Relaxed structures from a DFT study of interstitial O near the interface of SiO2 on the polar faces of 4H-SiC

They can include metastable forms and reference structures, such as a clean host or a free molecule. Learned potentials proposed many of the starting structures, and made any amorphous part.

A periodic cell (C91H8O64Si120, charge -1, net moment 1 μB), relaxed in r2SCAN:
283
Lattice="11.0972 0 0 -0.4268 11.089 0 -0.8096 0.6209 25.9901" pbc="T T T"
C 7.99 1.031 0.745
C 4.947 1.633 0.672
C 0.996 5.284 0.737
C 6.203 6.823 0.654
C 3.199 7.581 0.675
C 8.297 9.04 0.688
C 10.887 0.104 0.768
C 1.924 2.36 0.792
C 10.047 3.04 0.8
C 7.064 3.878 0.775
C 9.215 6.059 0.806
C 0.214 8.278 0.806
C 5.33 9.793 0.787
C 2.353 10.532 0.767
C 4.078 4.588 0.982
Si 2.77 5.843 1.23
Si 6.617 2.168 1.343
Si 3.647 2.848 1.341
Si 5.791 5.119 1.331
Si 7.879 7.315 1.322
Si 4.9 8.048 1.305
Si 1.943 8.788 1.337
Si 7.051 10.311 1.274
Si 1.501 0.634 1.378
Si 0.641 3.564 1.391
Si 8.768 4.309 1.385
Si -0.194 6.575 1.43
Si 10.011 9.49 1.364
Si 4.061 11.019 1.355
Si 9.664 1.351 1.498
C 6.618 2.139 3.24
C 5.775 5.103 3.242
C 2.75 5.832 3.198
C 7.899 7.309 3.223
C 4.908 8.046 3.213
C 1.925 8.787 3.243
C 7.054 10.299 3.198
C 4.058 11.015 3.249
C 1.493 0.647 3.271
C 9.626 1.373 3.337
C 3.634 2.852 3.252
C 0.644 3.592 3.277
C 8.76 4.344 3.266
C -0.203 6.559 3.293
C 10.021 9.508 3.256
Si 4.468 6.325 3.835
Si 6.611 8.553 3.829
Si 6.19 0.414 3.861
Si 3.204 1.141 3.889
Si 0.236 1.877 3.922
Si 8.321 2.62 3.888
Si 5.336 3.372 3.862
Si 2.359 4.108 3.854
Si 10.469 4.83 3.891
Si 7.472 5.588 3.867
Si 1.51 7.063 3.874
Si 9.6 7.793 3.879
Si 3.632 9.281 3.857
Si 0.641 10.007 3.877
Si 8.747 10.736 3.894
C 4.473 6.329 5.745
C 6.609 8.551 5.739
C 6.187 0.404 5.761
C 3.2 1.145 5.788
C 0.219 1.882 5.802
C 8.316 2.62 5.775
C 5.335 3.367 5.764
C 2.358 4.108 5.763
C 10.461 4.837 5.777
C 7.469 5.588 5.761
C 1.503 7.064 5.77
C 9.6 7.796 5.771
C 3.627 9.285 5.764
C 0.635 10.015 5.78
C 8.741 10.742 5.782
Si 1.495 0.65 6.41
Si 9.596 1.382 6.385
Si 6.605 2.124 6.383
Si 3.631 2.873 6.394
Si 0.655 3.614 6.387
Si 8.747 4.35 6.376
Si 5.751 5.1 6.366
Si 2.777 5.832 6.388
Si -0.204 6.568 6.375
Si 7.883 7.318 6.367
Si 4.904 8.053 6.372
Si 1.922 8.787 6.392
Si 10.026 9.519 6.398
Si 7.032 10.264 6.394
Si 4.055 11.005 6.396
C 7.874 7.324 8.248
C 1.489 0.658 8.302
C 9.588 1.38 8.262
C 6.596 2.116 8.269
C 3.628 2.872 8.295
C 0.653 3.617 8.267
C 8.742 4.347 8.258
C 5.742 5.103 8.253
C 2.772 5.834 8.289
C -0.205 6.573 8.255
C 4.902 8.056 8.272
C 1.919 8.791 8.286
C 10.022 9.525 8.288
C 7.027 10.269 8.293
C 4.05 11.007 8.296
Si 7.004 3.848 8.845
Si 9.172 6.105 8.834
Si 7.886 0.907 8.92
Si 4.898 1.638 8.942
Si 1.921 2.39 8.924
Si 10.047 3.096 8.852
Si 4.048 4.598 8.916
Si 1.061 5.338 8.908
Si 6.176 6.823 8.895
Si 3.201 7.562 8.914
Si 0.209 8.293 8.905
Si 8.308 9.037 8.909
Si 5.322 9.773 8.928
Si 2.344 10.514 8.921
Si -0.654 11.256 8.912
C 10.051 3.086 10.713
C 6.989 3.84 10.699
C 9.166 6.112 10.685
C 7.884 0.914 10.835
C 1.915 2.4 10.828
C 4.048 4.601 10.821
C 1.055 5.337 10.815
C 6.172 6.824 10.797
C 3.201 7.57 10.816
C 0.2 8.289 10.799
C 8.302 9.038 10.808
C 5.317 9.777 10.836
C 2.335 10.518 10.811
C -0.663 11.266 10.807
C 4.891 1.637 10.872
Si 8.736 4.346 11.111
Si 1.478 0.668 11.412
Si 0.604 3.612 11.44
Si 5.776 5.086 11.399
Si 2.773 5.845 11.427
Si -0.253 6.554 11.401
Si 7.887 7.292 11.401
Si 1.904 8.795 11.424
Si 10.019 9.535 11.406
Si 7.026 10.273 11.45
Si 9.591 1.418 11.458
Si 6.611 2.156 11.462
Si 3.612 2.888 11.487
Si 4.904 8.056 11.471
Si 4.028 10.988 11.491
C 8.738 4.332 12.836
C 1.477 0.669 13.269
C 5.816 5.077 13.285
C 2.791 5.863 13.31
C -0.286 6.528 13.308
C 7.901 7.265 13.301
C 1.879 8.791 13.301
C 10.016 9.551 13.278
C 7.02 10.274 13.339
C 9.585 1.446 13.437
C 6.619 2.172 13.403
C 3.59 2.907 13.438
C 0.563 3.614 13.378
C 4.914 8.052 13.419
C 4.018 10.971 13.42
Si 7.639 5.431 13.815
Si 8.358 2.873 13.895
Si 2.261 4.189 13.944
Si 10.202 4.783 13.852
Si 4.544 6.294 13.921
Si 1.428 7.06 13.882
Si 9.596 7.81 13.868
Si 0.617 10.04 13.894
Si 8.729 10.773 13.939
Si 6.168 0.421 13.981
Si 3.159 1.141 13.967
Si 0.228 1.871 13.987
Si 5.341 3.41 13.973
Si 6.656 8.522 13.972
Si 3.548 9.206 14.061
C 8.73 4.399 15.161
H 1.284 7.126 15.329
O 2.029 4.519 15.521
O 9.525 7.949 15.502
O 0.663 10.213 15.54
O 6.062 0.42 15.598
O 2.944 1.029 15.6
O 5.459 3.632 15.61
O 4.728 6.165 15.559
O 6.969 8.564 15.607
O 8.726 10.519 15.572
O 0.422 1.666 15.65
O 3.298 8.918 15.683
Si 8.464 9.012 16.143
Si 1.515 0.55 16.23
H 8.718 4.441 16.247
Si 5.104 4.916 16.537
H 10.339 1.772 17.05
Si 2.306 5.122 16.983
O 2.347 6.737 17.124
Si 2.994 8.239 17.15
Si 6.158 0.768 17.16
O 7.385 1.796 17.355
O 3.774 4.584 17.401
O 4.815 1.519 17.679
O 6.185 5.296 17.669
O 8.688 8.982 17.714
O 1.185 11.506 17.831
O 9.954 1.539 17.906
O 1.233 4.345 17.904
O 4.429 8.203 17.883
O 5.955 10.435 17.918
O 1.985 9.1 18.081
Si 8.571 2.189 18.382
O 8.689 3.816 18.47
O 8.86 6.521 18.713
Si 5.478 9.101 18.715
Si 8.304 8.027 18.956
Si 1.412 10.337 18.968
Si 4.433 2.253 19.078
O 2.853 2.579 19.15
O 6.693 8.095 19.062
Si 1.656 3.646 19.308
Si 5.802 5.068 19.272
O 5.325 3.537 19.41
Si 8.645 5.095 19.469
O -0.012 10.062 19.668
O 8.162 1.547 19.807
H 4.8 6.008 19.756
O 0.385 2.945 20.015
O 7.171 5.194 20.131
O 4.815 9.599 20.093
O 4.871 1.206 20.212
O 2.119 4.917 20.19
O 2.45 10.673 20.19
O 8.945 8.656 20.277
O 9.774 4.894 20.601
Si 3.997 10.84 20.722
Si 10.01 9.732 20.838
Si -0.494 3.634 21.211
Si 8.658 1.259 21.317
O 9.192 11.04 21.334
Si 1.745 5.35 21.697
O 1.09 6.826 21.705
O 9.565 2.537 21.762
O -0.342 9.022 22.071
O 7.323 1.094 22.237
O 0.607 4.274 22.241
O 4.459 10.904 22.274
O 3.176 5.314 22.424
Si 0.158 7.65 22.757
Si 6.018 0.64 23.126
O 9.968 6.713 23.146
O 5.253 1.883 23.838
Si 3.714 5.435 23.947
O 8.862 4.441 24.105
O 5.243 6.044 24.064
O 0.997 7.995 24.059
O 9.855 2.058 24.337
O 6.764 8.335 24.251
O 4.119 8.368 24.261
O 8.709 10.46 24.318
O 6.145 10.784 24.31
O 0.058 11.218 24.346
O 2.719 1.461 24.358
O 2.382 9.906 24.42
O 3.739 3.909 24.475
Si 9.613 5.865 24.468
O 2.705 6.412 24.72
Si 5.412 7.536 24.743
Si 4.01 2.349 24.78
Si 2.508 8.215 24.75
Si 7.31 9.773 24.818
Si 1.584 11.179 24.896
Si 9.704 11.64 24.891
Si 8.852 3.115 25.062
O 7.513 2.116 25.337
O -0.085 5.651 25.298
O 8.558 6.745 25.343
H 1.082 3.002 25.685
H 6.257 4.518 25.668
H -0.594 8.846 25.7
H 4.46 10.407 25.685

A periodic cell (C91H8O64Si120, charge -2), relaxed in r2SCAN:
283
Lattice="11.0972 0 0 -0.4268 11.089 0 -0.8096 0.6209 25.9901" pbc="T T T"
C 4.167 4.51 0.649
C 4.96 1.605 0.682
C 1.016 5.292 0.664
C 6.181 6.846 0.711
C 3.202 7.688 0.694
C 8.301 9.028 0.704
C 10.884 0.109 0.772
C 7.996 1.029 0.754
C 1.939 2.37 0.79
C 10.059 3.045 0.79
C 7.084 3.876 0.788
Si 2.868 5.834 0.812
C 9.221 6.061 0.821
C 0.219 8.291 0.821
C 5.341 9.805 0.805
C 2.345 10.55 0.781
Si 6.621 2.166 1.345
Si 3.683 2.878 1.303
Si 5.765 5.095 1.308
Si 7.871 7.31 1.345
Si 4.894 8.075 1.34
Si 7.058 10.313 1.277
Si 1.5 0.654 1.382
Si 0.663 3.583 1.369
Si 8.777 4.308 1.389
Si -0.167 6.573 1.414
Si 1.937 8.815 1.375
Si 10.013 9.492 1.373
Si 4.063 11.021 1.368
Si 9.669 1.361 1.497
C 6.621 2.141 3.247
C 3.642 2.867 3.225
C 5.768 5.102 3.228
C 2.769 5.831 3.164
C 7.902 7.312 3.241
C 4.906 8.059 3.239
C 7.058 10.302 3.206
C 1.492 0.657 3.276
C 9.63 1.381 3.339
C 0.65 3.605 3.262
C 8.765 4.348 3.271
C -0.192 6.561 3.283
C 1.922 8.799 3.268
C 10.023 9.514 3.266
C 4.058 11.02 3.262
Si 2.375 4.142 3.817
Si 4.447 6.319 3.809
Si 1.542 7.041 3.843
Si 6.611 8.556 3.837
Si 6.191 0.419 3.861
Si 3.208 1.162 3.875
Si 0.241 1.894 3.914
Si 8.322 2.626 3.886
Si 5.333 3.381 3.851
Si 10.477 4.837 3.881
Si 7.461 5.587 3.857
Si 9.61 7.791 3.876
Si 3.63 9.288 3.87
Si 0.642 10.016 3.885
Si 8.749 10.742 3.895
C 4.477 6.335 5.745
C 6.611 8.558 5.748
C 6.187 0.409 5.766
C 3.2 1.155 5.784
C 0.219 1.892 5.801
C 8.316 2.625 5.778
C 5.334 3.372 5.763
C 2.359 4.11 5.755
C 10.464 4.843 5.775
C 7.467 5.59 5.76
C 1.505 7.069 5.764
C 9.604 7.8 5.773
C 3.626 9.293 5.777
C 0.635 10.025 5.789
C 8.742 10.749 5.786
Si 1.496 0.66 6.405
Si 9.597 1.39 6.381
Si 6.603 2.131 6.378
Si 3.628 2.884 6.386
Si 0.661 3.623 6.379
Si 8.749 4.356 6.369
Si 5.748 5.107 6.359
Si 2.78 5.836 6.373
Si -0.196 6.574 6.367
Si 7.885 7.321 6.361
Si 4.902 8.053 6.369
Si 1.921 8.788 6.387
Si 10.026 9.524 6.395
Si 7.032 10.27 6.393
Si 4.053 11.013 6.393
C 7.874 7.329 8.248
C 1.488 0.666 8.303
C 9.588 1.387 8.264
C 6.595 2.122 8.271
C 3.627 2.88 8.297
C 0.653 3.623 8.268
C 8.742 4.353 8.259
C 5.741 5.107 8.255
C 2.771 5.838 8.288
C -0.205 6.578 8.255
C 4.9 8.06 8.276
C 1.917 8.795 8.289
C 10.02 9.531 8.291
C 7.026 10.276 8.296
C 4.048 11.015 8.299
Si 7.002 3.854 8.841
Si 9.172 6.11 8.83
Si 7.885 0.914 8.916
Si 4.895 1.647 8.94
Si 1.92 2.398 8.922
Si 10.048 3.103 8.85
Si 4.045 4.606 8.915
Si 1.062 5.344 8.906
Si 6.174 6.827 8.891
Si 3.199 7.564 8.912
Si 0.207 8.297 8.901
Si 8.306 9.042 8.906
Si 5.319 9.779 8.924
Si 2.341 10.519 8.917
Si -0.655 11.262 8.909
C 10.05 3.092 10.716
C 6.987 3.846 10.699
C 9.164 6.117 10.685
C 7.881 0.921 10.835
C 1.911 2.407 10.833
C 4.043 4.607 10.828
C 1.053 5.342 10.822
C 6.169 6.829 10.797
C 3.196 7.571 10.823
C 0.196 8.294 10.799
C 8.298 9.043 10.808
C 5.313 9.782 10.836
C 2.33 10.524 10.811
C -0.666 11.272 10.807
C 4.886 1.646 10.876
Si 8.734 4.352 11.109
Si 1.474 0.674 11.411
Si 0.603 3.619 11.446
Si 5.773 5.091 11.397
Si 2.768 5.847 11.441
Si -0.256 6.56 11.4
Si 7.884 7.298 11.396
Si 1.899 8.799 11.42
Si 10.015 9.541 11.402
Si 7.022 10.279 11.445
Si 9.589 1.424 11.455
Si 6.608 2.162 11.459
Si 3.606 2.897 11.494
Si 4.901 8.06 11.466
Si 4.024 10.995 11.484
C 8.734 4.338 12.836
C 1.472 0.677 13.271
C 5.812 5.082 13.285
C 2.782 5.864 13.339
C -0.29 6.534 13.308
C 7.896 7.271 13.297
C 1.872 8.798 13.299
C 10.011 9.558 13.276
C 7.015 10.281 13.337
C 9.58 1.453 13.438
C 6.615 2.178 13.402
C 0.559 3.622 13.393
C 4.91 8.056 13.416
C 4.013 10.979 13.412
C 3.582 2.917 13.455
Si 7.634 5.438 13.812
Si 8.353 2.879 13.894
Si 10.195 4.791 13.855
Si 4.543 6.3 13.926
Si 1.419 7.07 13.89
Si 9.591 7.816 13.862
Si 0.612 10.046 13.892
Si 8.724 10.779 13.935
Si 6.161 0.427 13.976
Si 3.156 1.147 13.967
Si 0.222 1.876 13.991
Si 5.338 3.415 13.974
Si 2.246 4.194 13.993
Si 6.652 8.527 13.967
Si 3.545 9.215 14.046
C 8.722 4.407 15.161
H 1.263 7.144 15.335
O 9.522 7.955 15.496
O 0.656 10.219 15.54
O 6.036 0.424 15.592
O 2.942 1.031 15.6
O 5.468 3.634 15.611
O 1.986 4.501 15.587
O 4.744 6.169 15.562
O 6.965 8.569 15.602
O 8.72 10.525 15.569
O 0.418 1.671 15.656
O 3.293 8.937 15.665
Si 8.46 9.016 16.135
Si 1.514 0.554 16.229
H 8.706 4.448 16.247
Si 5.12 4.919 16.537
Si 2.321 5.131 17.038
H 10.344 1.773 17.082
O 2.368 6.748 17.106
Si 3.005 8.249 17.127
Si 6.159 0.767 17.153
O 7.388 1.798 17.317
O 3.797 4.583 17.405
O 4.819 1.498 17.707
O 6.199 5.293 17.672
O 8.689 8.98 17.703
O 4.452 8.197 17.828
O 1.19 11.513 17.828
O 9.945 1.538 17.931
O 5.984 10.429 17.894
O 1.313 4.468 18.102
O 2.003 9.108 18.063
Si 8.55 2.186 18.376
O 8.67 3.811 18.467
O 8.862 6.511 18.689
Si 5.488 9.091 18.674
Si 8.301 8.013 18.936
O 6.69 8.076 19.031
Si 1.408 10.332 18.954
Si 4.447 2.238 19.11
O 2.877 2.598 19.19
Si 5.806 5.054 19.273
O 5.368 3.51 19.409
Si 1.724 3.691 19.481
Si 8.641 5.094 19.464
O -0.028 10.043 19.616
H 4.781 5.973 19.75
O 8.099 1.53 19.78
O 4.788 9.578 20.029
O 0.411 2.971 20.096
O 7.17 5.213 20.13
O 4.864 1.182 20.243
O 2.433 10.659 20.185
O 8.925 8.649 20.257
O 2.239 4.814 20.517
O 9.76 4.893 20.595
Si 3.985 10.8 20.709
Si 9.995 9.733 20.796
Si 8.612 1.235 21.288
Si -0.542 3.634 21.253
O 9.184 11.048 21.27
O 9.484 2.533 21.73
O 1.001 6.785 21.743
Si 1.679 5.32 21.969
O -0.361 9.042 22.026
O 7.296 1.004 22.207
O 4.467 10.78 22.247
O 0.458 4.26 22.366
Si 0.111 7.685 22.762
O 2.874 5.374 22.979
Si 5.588 11.603 23.114
O 9.895 6.78 23.159
O 5.243 1.693 23.866
O 0.948 8.14 24.033
O 8.807 4.44 24.088
O 9.812 2.04 24.32
O 3.925 3.76 24.331
O 5.063 6.019 24.321
O 6.725 8.266 24.288
O 4.061 8.361 24.263
O 8.713 10.411 24.333
O 6.167 10.689 24.297
O 2.663 1.501 24.38
Si 9.557 5.87 24.447
O 2.405 10.01 24.381
O 0.032 11.221 24.352
Si 3.544 5.333 24.547
Si 4.039 2.262 24.788
Si 5.336 7.536 24.811
Si 2.456 8.362 24.763
Si 7.322 9.697 24.836
Si 1.551 11.225 24.914
Si 9.675 11.63 24.896
O 2.458 6.58 24.992
Si 8.83 3.116 25.056
O -0.138 5.611 25.241
O 7.498 2.113 25.343
O 8.539 6.749 25.357
H 1.087 2.997 25.683
H 6.261 4.512 25.681
H -0.572 8.875 25.715
H 4.464 10.412 25.703

A periodic cell (C91H8O64Si120), relaxed in r2SCAN:
283
Lattice="11.0972 0 0 -0.4268 11.089 0 -0.8096 0.6209 25.9901" pbc="T T T"
C 4.925 1.669 0.63
C 3.165 7.618 0.637
C 7.961 1.058 0.729
C 4.013 4.677 0.745
C 6.167 6.854 0.661
C 8.28 9.042 0.697
C 10.854 0.123 0.763
C 1.883 2.392 0.766
C 10.015 3.065 0.79
C 7.029 3.91 0.773
C 0.969 5.316 0.76
C 9.188 6.08 0.808
C 0.186 8.299 0.801
C 5.305 9.824 0.769
C 2.323 10.57 0.753
Si 6.593 2.194 1.337
Si 3.609 2.893 1.284
Si 5.753 5.151 1.33
Si 2.712 5.897 1.307
Si 7.856 7.33 1.336
Si 4.879 8.084 1.31
Si 1.901 8.829 1.339
Si 7.034 10.334 1.261
Si 4.037 11.058 1.345
Si 1.462 0.67 1.376
Si 0.605 3.591 1.392
Si 8.738 4.332 1.385
Si -0.23 6.6 1.445
Si 9.985 9.512 1.375
Si 9.633 1.377 1.492
C 6.59 2.166 3.229
C 3.613 2.907 3.195
C 5.729 5.128 3.219
C 2.724 5.875 3.21
C 7.87 7.33 3.225
C 4.878 8.079 3.204
C 1.9 8.819 3.233
C 7.031 10.324 3.184
C 4.034 11.051 3.231
C 1.467 0.68 3.259
C 9.599 1.4 3.328
C 0.616 3.621 3.271
C 8.732 4.37 3.26
C -0.23 6.589 3.299
C 9.997 9.533 3.257
Si 2.33 4.137 3.85
Si 4.445 6.359 3.844
Si 6.588 8.583 3.829
Si 6.169 0.442 3.855
Si 3.181 1.184 3.866
Si 0.207 1.906 3.921
Si 8.295 2.645 3.886
Si 5.309 3.398 3.852
Si 10.44 4.857 3.896
Si 7.439 5.609 3.863
Si 1.477 7.1 3.888
Si 9.572 7.819 3.888
Si 3.605 9.318 3.856
Si 0.615 10.04 3.879
Si 8.722 10.763 3.894
C 4.451 6.357 5.742
C 6.586 8.576 5.732
C 6.166 0.428 5.75
C 3.18 1.179 5.766
C 0.196 1.907 5.796
C 8.293 2.643 5.768
C 5.31 3.391 5.75
C 2.337 4.134 5.752
C 10.438 4.862 5.774
C 7.441 5.609 5.751
C 1.48 7.093 5.771
C 9.576 7.82 5.771
C 3.604 9.313 5.755
C 0.616 10.042 5.774
C 8.719 10.766 5.776
Si 1.476 0.678 6.406
Si 9.574 1.405 6.386
Si 6.583 2.148 6.379
Si 3.61 2.9 6.393
Si 0.632 3.638 6.388
Si 8.723 4.372 6.377
Si 5.728 5.123 6.367
Si 2.756 5.858 6.391
Si -0.227 6.592 6.381
Si 7.859 7.34 6.367
Si 4.882 8.08 6.374
Si 1.902 8.815 6.396
Si 10.005 9.544 6.4
Si 7.011 10.289 6.394
Si 4.034 11.034 6.391
C 5.723 5.122 8.248
C 7.856 7.344 8.242
C 1.474 0.68 8.294
C 9.571 1.401 8.258
C 6.578 2.136 8.262
C 3.61 2.894 8.289
C 0.637 3.638 8.263
C 8.725 4.368 8.253
C 2.754 5.854 8.285
C -0.222 6.593 8.254
C 4.883 8.077 8.268
C 1.902 8.812 8.284
C 10.006 9.546 8.284
C 7.01 10.29 8.287
C 4.031 11.03 8.287
Si 6.987 3.867 8.844
Si 9.154 6.124 8.835
Si 7.87 0.927 8.919
Si 4.88 1.659 8.941
Si 1.904 2.41 8.925
Si 10.031 3.116 8.854
Si 4.03 4.618 8.919
Si 1.045 5.358 8.913
Si 6.159 6.842 8.895
Si 3.185 7.58 8.917
Si 0.192 8.313 8.906
Si 8.291 9.056 8.908
Si 5.305 9.795 8.926
Si 2.328 10.535 8.92
Si -0.67 11.276 8.912
C 10.04 3.102 10.712
C 6.978 3.856 10.694
C 9.154 6.127 10.683
C 7.872 0.93 10.831
C 1.902 2.416 10.828
C 4.034 4.617 10.822
C 1.044 5.352 10.818
C 6.16 6.839 10.793
C 3.189 7.582 10.818
C 0.188 8.305 10.796
C 8.29 9.053 10.803
C 5.305 9.793 10.831
C 2.322 10.534 10.807
C -0.674 11.282 10.804
C 4.878 1.655 10.867
Si 8.724 4.362 11.111
Si 1.467 0.683 11.413
Si 0.594 3.627 11.449
Si 5.765 5.1 11.398
Si 2.76 5.857 11.44
Si -0.265 6.57 11.403
Si 7.875 7.307 11.4
Si 1.892 8.809 11.423
Si 10.007 9.551 11.406
Si 7.016 10.287 11.448
Si 9.58 1.433 11.46
Si 6.6 2.171 11.459
Si 3.599 2.905 11.492
Si 4.895 8.07 11.471
Si 4.016 11.005 11.486
C 8.73 4.344 12.835
C 1.47 0.681 13.27
C 5.809 5.086 13.281
C 2.781 5.871 13.331
C -0.292 6.539 13.306
C 7.894 7.277 13.297
C 1.872 8.802 13.298
C 10.009 9.563 13.276
C 7.016 10.284 13.336
C 9.577 1.457 13.44
C 6.612 2.182 13.395
C 3.58 2.92 13.444
C 0.556 3.627 13.39
C 4.911 8.061 13.416
C 4.012 10.984 13.41
Si 7.631 5.443 13.813
Si 8.349 2.884 13.894
Si 10.192 4.796 13.856
Si 4.542 6.304 13.924
Si 1.418 7.074 13.891
Si 9.59 7.821 13.864
Si 0.611 10.049 13.892
Si 8.723 10.782 13.943
Si 6.163 0.43 13.97
Si 3.155 1.152 13.967
Si 0.221 1.88 13.994
Si 5.336 3.418 13.969
Si 2.249 4.198 13.978
Si 6.655 8.532 13.976
Si 3.547 9.218 14.047
C 8.718 4.411 15.16
H 1.268 7.143 15.338
O 9.53 7.954 15.497
O 0.664 10.215 15.538
O 6.062 0.421 15.586
O 2.948 1.035 15.6
O 5.469 3.627 15.606
O 2.012 4.5 15.57
O 4.746 6.165 15.56
O 6.978 8.569 15.611
O 8.725 10.525 15.577
O 0.424 1.666 15.657
O 3.31 8.931 15.665
Si 8.476 9.014 16.149
Si 1.522 0.548 16.228
H 8.702 4.452 16.246
Si 5.132 4.915 16.532
Si 2.34 5.124 17.019
Si 6.211 0.734 17.147
H 10.374 1.738 17.062
O 2.384 6.739 17.112
Si 3.05 8.23 17.124
O 7.428 1.776 17.329
O 3.813 4.581 17.411
O 4.868 1.443 17.723
O 6.223 5.279 17.662
O 8.733 8.966 17.719
O 4.511 8.16 17.805
O 1.2 11.489 17.828
O 9.996 1.517 17.925
O 6.056 10.392 17.871
O 1.319 4.418 18.052
O 2.067 9.096 18.078
Si 8.602 2.16 18.373
O 8.72 3.785 18.473
Si 5.548 9.058 18.648
O 8.915 6.488 18.706
Si 1.455 10.317 18.95
Si 8.368 7.996 18.957
Si 4.494 2.208 19.104
O 6.755 8.068 19.066
O 2.913 2.537 19.152
Si 5.843 5.037 19.26
O 5.386 3.498 19.406
Si 1.757 3.625 19.401
Si 8.681 5.068 19.464
O 0.041 10.01 19.66
O 8.176 1.502 19.791
H 4.83 5.962 19.755
O 4.825 9.563 19.988
O 0.458 2.936 20.076
O 7.206 5.181 20.125
O 2.476 10.66 20.184
O 4.908 1.181 20.274
O 9.03 8.591 20.294
O 2.312 4.771 20.412
O 9.793 4.855 20.612
Si 4.032 10.778 20.676
Si 10.074 9.698 20.836
Si -0.485 3.599 21.232
Si 8.684 1.2 21.29
O 9.24 10.999 21.314
O 0.983 6.774 21.564
O 9.571 2.488 21.753
Si 1.7 5.339 21.786
O -0.255 9.051 22.111
O 7.356 0.977 22.213
O 4.522 10.706 22.221
O 0.564 4.262 22.312
Si 0.213 7.63 22.704
O 2.95 5.593 22.762
Si 5.635 11.546 23.069
O 10.009 6.774 23.19
O 5.247 1.573 23.869
O 1.242 7.803 23.948
Si 3.851 5.25 24.03
O 4.14 3.703 24.093
O 8.876 4.474 24.102
O 5.287 6.019 24.094
O 9.794 2.055 24.328
O 3.977 8.161 24.259
O 6.73 8.274 24.267
O 2.36 10.054 24.348
O 8.728 10.403 24.332
O 6.179 10.663 24.293
O 0.016 11.252 24.332
O 2.651 1.56 24.351
Si 9.623 5.895 24.482
Si 4.078 2.242 24.728
Si 5.382 7.505 24.772
Si 2.464 8.487 24.761
Si 7.339 9.697 24.833
Si 1.519 11.3 24.898
Si 9.654 11.646 24.89
Si 8.818 3.14 25.05
O 7.463 2.158 25.322
O 2.935 5.613 25.324
O -0.071 5.706 25.314
O 8.565 6.778 25.349
H 1.013 3.032 25.66
H 6.241 4.535 25.667
H -0.648 8.868 25.695
H 4.467 10.457 25.665
